Calculated properties

ZrTiPt10 (C2/m)
functional: r²SCAN
lattice constant a: 7.858 Å
lattice constant b: 8.020 Å
lattice constant c: 6.266 Å
density: 18.50 g/cm³
mean distance to the nearest neighbour: 2.738 Å
β of the conventional cell: 108.2 °

Hf$_{2}$SnSSe$_{5}$ (No. 8)
functional: SCAN+rVV10
remark: doubtful: the gap is so narrow that the bands may be inverted
mean electron effective mass: 0.44 electron masses

ZrTa2S2Se4 (P3m1)
functional: optB88-vdW
remark: doubtful: it includes the strain energy of another functional's geometry
formation energy: -1.1 eV per atom

CrVMoN3 (P3m1)
functional: SevenNet-0 (machine-learned potential)
remark: without LO-TO splitting
highest zone-center phonon frequency: 834 cm⁻¹

CoNiFe$_{6}$ (No. 65), sheared by +4.5% between the [010] and [100] axes
functional: HSE
computed band gap: 0.0 eV

LuCoGaO$_{4}$ (No. 8)
functional: HSE
largest spin moment on one atom: 2.619 μB

TlSnBi (No. 107)
functional: PBEsol+D3
remark: doubtful: it relaxed to a cell whose proportions differ from the given one's by over 8%
formation energy: 0.0 eV per atom

AuZnInSe3 (Cm)
functional: SOGGA
volume: 25 Å³ per atom

PtNi$_{8}$ (No. 139), ferromagnetically ordered
functional: r2SCAN+rVV10
volume: 11 Å³ per atom

CuInW2S8 (C2/c)
functional: r²SCAN
remark: doubtful: it includes the strain energy of another functional's geometry
formation energy: -0.5 eV per atom

Pb$_{2}$HgS$_{2}$Cl$_{2}$ (No. 12), under biaxial strain of +3% in the (001) plane
functional: r²SCAN
remark: doubtful: it relaxed to a cell whose proportions differ from the given one's by over 8%
hole mass (harmonic mean over directions): 1.918 m_e
energy relative to the unstrained cell: 9.607 meV/atom
mean in-plane stress, positive in tension: 1.733 GPa

C$_{2}$Cl$_{4}$N$_{3}$P (No. 63), 1.5 GPa
functional: HSE06+D3
mean electron effective mass: 3.05 electron masses

MgCoIrSn (F-43m)
functional: LDA
density of states within about 0.2 eV of the Fermi level: 0.564 states/eV per atom
mean Fermi velocity: 3.220 10⁵ m/s
spin polarisation near the Fermi level: 12.56 %
largest spin moment on one atom: 0.128 μB

Sr2NiCuP2 (P-6m2)
functional: HISS
volume: 20 Å³ per atom

CaLi (No. 221)
functional: PET-OMAD-S (machine-learned potential)
formation energy: 0.0 eV per atom

In$_{2}$Ga$_{4}$Te$_{5}$Se (No. 8), under biaxial strain of +3% in the (010) plane
functional: r2SCAN+D3(BJ)
energy relative to the unstrained cell: 7.360 meV/atom
mean in-plane stress, positive in tension: 1.258 GPa

Cs$_{5}$AuO$_{2}$Te (No. 123)
functional: ωB97X
onset of strong absorption (10 per μm): 7.325 eV
reflectance at 589 nm: 5.931 %
refractive index at 589 nm: 1.644
extinction coefficient at 589 nm: 0.000
refractive index at 193 nm: 1.909
extinction coefficient at 193 nm: 0.002

Cu$_{2}$MnAlO$_{4}$ (No. 164)
functional: CHGNet 0.3.0 (machine-learned potential)
remark: without LO-TO splitting
highest zone-center phonon frequency: 675 cm⁻¹

Si$_{5}$Te$_{6}$ (No. 12)
functional: GGA-PBEsol
volume: 24 Å³ per atom

Sc$_{2}$Se$_{2}$Te (No. 160)
functional: M08-HX
computed band gap: 3.2 eV

AuCu3-type PuAl$_{3}$
functional: r²SCAN
remark: not the ground state
mean Fermi velocity: 2.423 10⁵ m/s

ZrTiNi$_{2}$Ge$_{4}$ (No. 99)
functional: r²SCAN
lattice constant a: 3.748 Å
lattice constant c: 8.726 Å
density: 7.410 g/cm³
mean distance to the nearest neighbour: 2.537 Å

Cr$_{2}$TaHfC$_{4}$ (No. 10)
functional: r²SCAN
remark: not the ground state
net magnetic moment: 0.6 μB per atom

Cd$_{3}$PCl$_{3}$ (No. 6)
functional: optB88-vdW
computed band gap: 1.1 eV
experiment: Cd3PCl3 (phase not stated): optical gap 2.7 eV (UV-visible absorption)